Computed values

* tetragonal Mn2GeSe4 in No. 121, ε_[001] = -1.6%, uniaxial: MACE-MPA-0 (machine-learned potential) strain energy 0.312 meV atom⁻¹, uniaxial stress σ (positive in tension) -0.222 GPa
* Si7C6Ge in R3m, at 3 GPa: r2SCAN+rVV10 cell length a 3.037 Å, unit-cell parameter c 60.23 Å, theoretical density 3.533 g/cc, mean nearest-neighbour distance 1.909 Å, shortest Ge–X distance (X in the first shell) 2.469 Å, longest Ge bond length in the first coordination shell 2.469 Å